First-principles data

CuAl8 in I4/mmm, -1% biaxial strain in the (001) plane
functional: HSE06
N(E) within ~0.2 eV of E<sub>F</sub>: 0.282 states/eV per atom
total energy per atom referenced to zero strain: 2.199 meV atom⁻¹
mean in-plane stress σ<sub>∥</sub> (positive = tensile): -2.090 GPa